r2SCAN+U predicts that PaMn4Li3O12 (space group Im-3) has an n-type DOS effective mass of 1.8 mₑ, an effective DOS Nc (T = 300 K) of 6.2e+19 cm⁻³, a CB1–CB2 separation within the CBM spin channel of 0.00 eV, an energy separation to the opposite-spin conduction band minimum of 0.61 eV, an effective hole mass of 4.9 mₑ and a density of states effective mass of holes of 11 mₑ.
r2SCAN+rVV10 gives K3PaTe4 (space group Cmmm) an n-type DOS effective mass of 18 mₑ, an effective DOS Nc (T = 300 K) of 1.9e+21 cm⁻³, an energy separation to the next conduction band of 0.00 eV, an effective hole mass of 1.4 mₑ, a density of states effective mass of holes of 1.4 mₑ and a hole effective density of states (Nv) at 300 K of 4.3e+19 cm⁻³.
DFT-r2SCAN gives ThK3F7 (space group Cm) an n-type DOS effective mass of 0.74 mₑ, an effective DOS Nc (T = 300 K) of 1.6e+19 cm⁻³, an energy separation to the next conduction band of 1.09 eV, an effective hole mass of 20 mₑ, a density of states effective mass of holes of 20 mₑ and a hole effective density of states (Nv) at 300 K of 2.2e+21 cm⁻³.
r2SCAN+rVV10 predicts that Sn2Hg3Rb2S8 (space group P21/c) has an n-type DOS effective mass of 0.42 mₑ, an effective DOS Nc (T = 300 K) of 6.8e+18 cm⁻³, an energy separation to the next conduction band of 0.52 eV, an effective hole mass of 5.2 mₑ, a density of states effective mass of holes of 9.3 mₑ and a hole effective density of states (Nv) at 300 K of 7.1e+20 cm⁻³.
DFT-r2SCAN predicts that InNa2K3O4 (space group P21/c) has an n-type DOS effective mass of 0.41 mₑ, an effective DOS Nc (T = 300 K) of 6.6e+18 cm⁻³, an energy separation to the next conduction band of 1.58 eV, an effective hole mass of 17 mₑ, a density of states effective mass of holes of 11 mₑ and a hole effective density of states (Nv) at 300 K of 9.1e+20 cm⁻³.
DFT-r2SCAN predicts that Ga9Rb2Cs (space group I-4m2) has an n-type DOS effective mass of 1.1 mₑ, an effective DOS Nc (T = 300 K) of 2.8e+19 cm⁻³, an energy separation to the next conduction band of 0.48 eV, an effective hole mass of 0.24 mₑ, a density of states effective mass of holes of 2.3 mₑ and a hole effective density of states (Nv) at 300 K of 8.9e+19 cm⁻³.
r2SCAN+U predicts that Ti3Fe7O15 (space group Cc) has an n-type DOS effective mass of 10 mₑ, an effective DOS Nc (T = 300 K) of 8.1e+20 cm⁻³, a CB1–CB2 separation within the CBM spin channel of 0.01 eV, a density of states effective mass of holes of 21 mₑ, a hole effective density of states (Nv) at 300 K of 2.3e+21 cm⁻³ and an energy separation to the next valence band of the same spin of 0.09 eV.
DFT-r2SCAN predicts that IrAc2K2O7 (space group R-3c) has an n-type DOS effective mass of 9.3 mₑ, an effective DOS Nc (T = 300 K) of 7.1e+20 cm⁻³, a CB1–CB2 separation within the CBM spin channel of 0.00 eV, an effective hole mass of 4.0 mₑ, a density of states effective mass of holes of 3.3 mₑ and a hole effective density of states (Nv) at 300 K of 1.5e+20 cm⁻³.
DFT-r2SCAN gives IrSr2BaO5 (space group Immm) an n-type DOS effective mass of 8.7 mₑ, an effective DOS Nc (T = 300 K) of 6.5e+20 cm⁻³, a CB1–CB2 separation within the CBM spin channel of 0.11 eV, an effective hole mass of 0.70 mₑ, a density of states effective mass of holes of 5.3 mₑ and a hole effective density of states (Nv) at 300 K of 3.1e+20 cm⁻³.
r2SCAN+rVV10 predicts that C16H16HgN2O8S2 (space group P-1) has an n-type DOS effective mass of 4.3 mₑ, an effective DOS Nc (T = 300 K) of 2.2e+20 cm⁻³, an energy separation to the next conduction band of 0.09 eV, an effective hole mass of 30 mₑ, a density of states effective mass of holes of 12 mₑ and a hole effective density of states (Nv) at 300 K of 9.8e+20 cm⁻³.
DFT-r2SCAN gives VCrMgS4 (space group Imma) an n-type DOS effective mass of 0.89 mₑ, an effective DOS Nc (T = 300 K) of 2.1e+19 cm⁻³, a CB1–CB2 separation within the CBM spin channel of 0.43 eV, an energy separation to the opposite-spin conduction band minimum of 0.79 eV, an effective hole mass of 1.8 mₑ and a density of states effective mass of holes of 3.0 mₑ.
r2SCAN+rVV10 predicts that MgK6Br8 (space group Fm-3m) has an n-type DOS effective mass of 0.42 mₑ, an effective DOS Nc (T = 300 K) of 6.8e+18 cm⁻³, an energy separation to the next conduction band of 1.59 eV, an effective hole mass of 10 mₑ, a density of states effective mass of holes of 20 mₑ and a hole effective density of states (Nv) at 300 K of 2.3e+21 cm⁻³.
r2SCAN+rVV10 gives C14H20CoCuN4O12 (space group P-1) an n-type DOS effective mass of 4.8 mₑ, an effective DOS Nc (T = 300 K) of 2.6e+20 cm⁻³, a CB1–CB2 separation within the CBM spin channel of 0.07 eV, an energy separation to the opposite-spin conduction band minimum of 0.08 eV, an effective hole mass of 21 mₑ and a density of states effective mass of holes of 11 mₑ.
DFT-r2SCAN gives rubidium monouranate (space group I4/mmm) an n-type DOS effective mass of 39 mₑ, an effective DOS Nc (T = 300 K) of 6.2e+21 cm⁻³, an energy separation to the next conduction band of 0.09 eV, an effective hole mass of 3.2 mₑ, a density of states effective mass of holes of 3.0 mₑ and a hole effective density of states (Nv) at 300 K of 1.3e+20 cm⁻³.
r2SCAN+U gives PaNi2Tl3O6 (space group C2/m) an n-type DOS effective mass of 1.2 mₑ, an effective DOS Nc (T = 300 K) of 3.4e+19 cm⁻³, a CB1–CB2 separation within the CBM spin channel of 0.18 eV, an effective hole mass of 1.7 mₑ, a density of states effective mass of holes of 2.8 mₑ and a hole effective density of states (Nv) at 300 K of 1.2e+20 cm⁻³.
r2SCAN+rVV10 gives aluminium monosulfide (space group P63/mmc) an n-type DOS effective mass of 1.2 mₑ, an effective DOS Nc (T = 300 K) of 3.4e+19 cm⁻³, an energy separation to the next conduction band of 0.24 eV, an effective hole mass of 0.76 mₑ, a density of states effective mass of holes of 3.2 mₑ and a hole effective density of states (Nv) at 300 K of 1.4e+20 cm⁻³.